DFT results

With DFT-r2SCAN, we obtain for the 14 O atoms (those within 4 Å of the defect) at an O vacancy holding one H (charge +1; as H on metal; the missing O was bonded to 2 In and 2 Zn; nearest metals Zn at 2.0 Å, Zn at 2.0 Å, In at 2.1 Å, Zn at 3.2 Å and Ga at 3.3 Å) in amorphous InGaZnO4 quenched at 270 K/ps (remark: not checked against measurements; a learned potential made the glass; includes a lasting rearrangement of the glass; without the cell's charged background, about 0.2 eV higher per unit of positive charge) an initial-state ⟨E_B(defect) − E_B(no defect)⟩ for the O 1s level of the same atoms of -0.02 eV.